{"formula": "rutile TiO2", "case": "Pt replacing Ti (PtTi), charge +2, spin 1, about C1 symmetry, nucleus: O with 3 Ti at 1.91 to 2.00 Å, 2.76 Å from the atom with the most spin", "xc": "PBEsol on HSE06 geometries", "isotropic hyperfine parameter a for ¹⁷O [MHz]": -2.15, "¹⁷O anisotropic hfi parameter (A∥ − a)/2 [MHz]": -1.31, "oxygen-17 quadrupole coupling constant (QCC) [MHz]": 1.13, "Voronoi atomic spin population ρ [electrons]": 0.028}
{"formula": "low quartz (SiO2)", "case": "Ga replacing Si complexed with a Na interstitial (Ga_Si–Na_i), charge +1, spin 1/2, about C1 symmetry, nucleus: O with 1 Si at 1.70 Å and 1 Ga at 1.97 Å, with the most spin", "xc": "DD-PBE0 on HSE06 geometries", "remark": "HSE06, which gave the structure, may spread the hole too far", "isotropic hyperfine parameter a for ¹⁷O [MHz]": -64.7, "¹⁷O anisotropic hfi parameter (A∥ − a)/2 [MHz]": -136, "oxygen-17 quadrupole coupling constant (QCC) [MHz]": -14.7, "Voronoi atomic spin population ρ [electrons]": 0.911}